First-principles data

* monoclinic zirconium oxide, defect pair of oxygen-site nitrogen and zirconium-site strontium, in its lowest form at each charge: hybrid DFT (HSE06) (remark: the supercell may bias an open shell's anisotropy; not checked against measurements) lowest principal value of the defect elastic dipole, q = +2, Fermi energy at the valence-band maximum (expansion positive) 14.7 eV, elastic dipole P_mid (intermediate eigenvalue, positive for outward expansion of the crystal), charge +2, E_F = VBM 17.8 eV, largest principal value of the elastic dipole tensor in charge state +2 with the Fermi level at the VBM (positive for lattice expansion) 27.2 eV
* gas-phase oxidative addition CuCp + CH4 → CuH(CH3)Cp: ωB97M-V//ωB97X-D3(BJ) (remark: this method missed its lab check on transition metals' reaction enthalpies; a species has a lower, rearranged form; a species is a high-lying triplet, not what would really form) ΔH_rxn at 298 K 261.0 kJ/mol, Gibbs free energy of the products relative to the reactants at 100 °C and 1 bar 292.2 kJ/mol, Gibbs free energy of the products relative to the reactants at 200 °C and 1 bar 301.2 kJ/mol, Gibbs free energy of the products relative to the reactants at 300 °C and 1 bar 309.9 kJ/mol, Gibbs free energy of the products relative to the reactants at 400 °C and 1 bar 318.3 kJ/mol
* hexagonal lanthanum(III) oxide, lanthanum-site titanium, net spin 1 μB at charge 0 and 0 μB at charge -1, in a metastable form at charge 0: hybrid DFT (HSE06) (remark: the spin is unsure; a lower electronic state was found; one vibration describes it poorly; such barriers missed their lab check, and real ones can be far lower) classical electron capture barrier at charge 0 from the configuration coordinate diagram 0.16 eV, activation barrier for capture of an electron at charge 0, Marcus model 0.07 eV
* amorphous Ga-Zn-O with Ga:Zn = 5:1, O vacancy with one H 2.5 Å away (charge 0; as H on metal; the missing O was bonded to 2 Ga and 1 Zn; the metals nearest to the vacant site are Ga at 1.7 Å, Ga at 1.8 Å, Zn at 2.4 Å, Ga at 2.9 Å and Ga at 3.1 Å): hybrid DFT (HSE06) (remark: not checked against measurements; a learned potential made the glass) energy with respect to the mean of the two adjacent charge states (positive means this state is never stable) 2.28 eV
* an N dangling bond (backed by two Si) with added F near the interface of Si3N4 on the polar faces of GaN, 1.8 Å into the amorphous Si3N4 from interface 2, the N face, (000-1), of GaN against Si3N4: DFT (r2SCAN) (remark: one site in one model; shallow levels aren't counted; a lower structure may be missing; the passivant doesn't stay bonded at the defect; the defect moves or rebonds away from this site; the carrier is trapped on other atoms nearby) equilibrium charge state with E_F = E_VBM of GaN 1 e, q (E_F at GaN CBM) -2 e
* amorphous In-Ga-O with In:Ga = 1:5, Ga atom (bonded to 4 O; 3.18 Å from the defect) at an O vacancy holding one H (charge -1; as H on metal; the missing O was bonded to 1 In and 2 Ga; nearest metals Ga at 1.4 Å, Ga at 1.6 Å, In at 2.4 Å, Ga at 2.9 Å and Ga at 3.4 Å): HSE06 on r2SCAN geometries (remark: such values missed their lab check; a learned potential made the glass; metals trap two of the electrons, and in HSE06 such forms are almost never as stable as charge +1) ⁷¹Ga quadrupole coupling C_Q (eQV_zz/h) -23.1 MHz
* 4H-carborundum, silicon-site iron, on the hexagonal site of Si, net spin 4 μB at charge 0 and 5 μB at charge -1: hybrid DFT (HSE06) (remark: such values missed their lab check) PL band width W(0 K) for electron capture by the 0 state 0.37 eV, free-to-bound emission linewidth at 0 K (hole capture in charge state -1) 0.35 eV
* amorphous Ga-Zn oxide (Ga:Zn = 1:2), O atom (bonded to 1 Ga and 2 Zn; 2.93 Å from the defect) at an O vacancy holding one H (charge +1; as H on metal; the missing O was bonded to 1 Ga and 2 Zn; nearest metals Ga at 1.8 Å, Zn at 1.9 Å, Zn at 2.4 Å, Zn at 3.3 Å and Zn at 3.4 Å): LAK on r2SCAN geometries (remark: such values missed their lab check; a learned potential made the glass; the sign means little, as η is near 1) ¹⁷O quadrupolar coupling constant C_Q 3.32 MHz